[PET-OMat-S (machine-learned potential)] rhombohedral ordered In₀.₅Ga₂.₅BSb₄ (space group R3m): lowest ω_opt(Γ) (< 0 if imaginary) = 20.22 cm-1
[PBEsol] trigonal Cd₅MgS₂Te₄ (space group P3m1): lowest ω_opt(Γ) (< 0 if imaginary) = 22.37 cm-1
[PET-OMAD-S (machine-learned potential)] orthorhombic TiTa₅Si₈ (space group Amm2): lowest ω_opt(Γ) (< 0 if imaginary) = 87.57 cm-1
[r2SCAN] hexagonal PdZrMg (space group P6̄2m): lowest ω_opt(Γ) (< 0 if imaginary) = 89.23 cm-1
[PET-OMat-S (machine-learned potential)] GdCu2Al3 (space group P6/mmm): lowest ω_opt(Γ) (< 0 if imaginary) = 118.0 cm-1
[PET-MAD-S 1.6 (machine-learned potential)] orthorhombic Pd₂TiMg (space group Cmmm): lowest ω_opt(Γ) (< 0 if imaginary) = 46.74 cm-1
[SevenNet-l3i5+D3(BJ) (machine-learned potential)] monoclinic ThK₄S₄ (space group C2/m): lowest ω_opt(Γ) (< 0 if imaginary) = 69.64 cm-1
[PET-OMat-S (machine-learned potential)] cubic RhAuMnHf (space group F4̄3m): lowest ω_opt(Γ) (< 0 if imaginary) = 62.88 cm-1
[PBEsol] tetragonal Ga₄RhLaSi₂ (space group P4/mmm): lowest ω_opt(Γ) (< 0 if imaginary) = 64.12 cm-1
[PBEsol] orthorhombic ordered K₀.₅Na₀.₅NbSe₃ (space group Cmm2): lowest ω_opt(Γ) (< 0 if imaginary) = 44.14 cm-1
[HSE06] tetragonal Zn₂AuMgGe (space group I4mm): lowest ω_opt(Γ) (< 0 if imaginary) = 73.14 cm-1
[PBEsol] orthorhombic PdRb₂S₂ (space group Cmc2₁): lowest ω_opt(Γ) (< 0 if imaginary) = 18.14 cm-1
[PET-OMat-S (machine-learned potential)] tetragonal Pt₇Ta (space group I4/mmm): lowest ω_opt(Γ) (< 0 if imaginary) = 78.60 cm-1
[SevenNet-l3i5 (machine-learned potential)] C40 CrSi₂: lowest ω_opt(Γ) (< 0 if imaginary) = 121.2 cm-1
[PET-MAD-S 1.6 (machine-learned potential)] rhombohedral SnIn₃Au₈ (space group R3m): lowest ω_opt(Γ) (< 0 if imaginary) = -50.48 cm-1
[PET-MAD-S 1.6 (machine-learned potential)] trigonal ordered Sn₀.₂₅Si₀.₇₅C₂ (space group P3m1): lowest ω_opt(Γ) (< 0 if imaginary) = 58.18 cm-1
[PBEsol] tetragonal Cu₄Cd₃Rh (space group I4/mmm): lowest ω_opt(Γ) (< 0 if imaginary) = 76.28 cm-1
[PBEsol] Ti2PtPdGa2 (space group P-6m2): lowest ω_opt(Γ) (< 0 if imaginary) = 81.35 cm-1
[PET-MAD-S 1.6 (machine-learned potential)] tetragonal ordered SrZn₂Ge₀.₅Si₁.₅ (space group P4̄m2): lowest ω_opt(Γ) (< 0 if imaginary) = 45.11 cm-1
[PET-OMAD-S+D3(BJ) (machine-learned potential)] triclinic C₄H₆Cl₁₀Si₄ (space group P1̄), under an applied pressure of 2 GPa: lowest ω_opt(Γ) (< 0 if imaginary) = 57.52 cm-1
[PET-OMat-S+D3(BJ) (machine-learned potential)] tetragonal BiGaNi₂Hf₂ (space group P4̄m2): lowest ω_opt(Γ) (< 0 if imaginary) = 74.70 cm-1
[r2SCAN+D3(BJ)] C28H30O2S2 (space group P-1), at 1 GPa: lowest ω_opt(Γ) (< 0 if imaginary) = 45.19 cm-1
[PET-MAD-S 1.6 (machine-learned potential)] rhombohedral ZnSnSSe (space group R3m): lowest ω_opt(Γ) (< 0 if imaginary) = 37.88 cm-1
[r2SCAN] Ta3Ti4 (space group I4/mmm) (remark: doubtful: it relaxed to a cell whose proportions differ from the given one's by over 8%): lowest ω_opt(Γ) (< 0 if imaginary) = 54.87 cm-1